According to PET-OMat-S (machine-learned potential), the hexagonal Au₂AgSn (11-20) surface (space group P-6m2) (film thickness 8.4 Å) has an E_surf of 0.5 J/m². According to EAM (force field), the δ-Pd₂Al₃ (0001) surface (space group P-3m1) (film thickness 15.7 Å) has an E_surf of 0.9 J/m². At the RPBE level, the rhombohedral ordered Zr₀.₅Ti₀.₅N (10-10) surface (space group R-3m) (film thickness 5.3 Å) (remark: doubtful: it includes the strain energy of another functional's geometry) shows an E_surf of 2.5 J/m². At the revPBE level, the monoclinic zirconia (100) surface (space group C2/m) (film thickness 19.0 Å) (remark: doubtful: it includes the strain energy of another functional's geometry) shows an E_surf of 0.8 J/m². When ZrO2 (monoclinic, P21/c) is measured, the mean surface energy is 2.9 J/m² (surface enthalpy, hydrated surface, averaged over facets, calorimetry on nanoparticles). At the PET-MAD-S 1.6 (machine-learned potential) level, the (001) surface of WGeSi (space group C2/m) (12.2 Å film) shows an E_surf of 1.3 J/m². According to SCAN, the tetragonal NbNO (100) surface (space group I4₁md) (film thickness 7.8 Å) (remark: doubtful: it includes the strain energy of another functional's geometry) has an E_surf of 0.9 J/m². At the BLYP level, the α-germanium telluride (11-20) surface (space group R3m) (film thickness 10.4 Å) (remark: doubtful: it includes the strain energy of another functional's geometry) shows an E_surf of 0.1 J/m². At the SevenNet-l3i5+D3(BJ) (machine-learned potential) level, the wurtzite cadmium sulfide (11-20) surface (film thickness 4.2 Å) shows an E_surf of 0.5 J/m². At the DFT-r2SCAN level, the orthorhombic FeNiB₂ (010) surface (space group Pmn2₁) (film thickness 15.6 Å) (remark: doubtful) shows an E_surf of 2.6 J/m². At the DFT-PBE level, the monoclinic TiMoAl₆ (010) surface (space group C2/m) (film thickness 5.7 Å) shows an E_surf of 1.8 J/m². At the DFT-r2SCAN level, the rhombohedral CoAuIn₂Al₂ (11-20) surface (space group R-3m) (film thickness 6.3 Å) shows an E_surf of 1.1 J/m². At the DFT-PBEsol level, the tetragonal RbInTe₂ (101) surface (space group I4/mcm) (film thickness 11.3 Å) shows an E_surf of 0.3 J/m². According to MACE-MPA-0 (machine-learned potential), the tetragonal TiNiSi₄ (101) surface (space group P4/mmm) (film thickness 6.3 Å) has an E_surf of 1.2 J/m². According to DFT (LDA), the (001) surface of CaI2 (space group Pnnm) (6.8 Å film) has an E_surf of 0.4 J/m². At the DFT-PBEsol level, the orthorhombic ordered Sn₀.₅Si₀.₅O₂ (110) surface (space group C222₁) (film thickness 5.1 Å) shows an E_surf of 0.4 J/m². According to DFT-r2SCAN, the cubic sulfur (001) surface (space group Pm-3m) (film thickness 20.3 Å) (remark: doubtful: it includes the strain energy of another functional's geometry) has an E_surf of -0.1 J/m².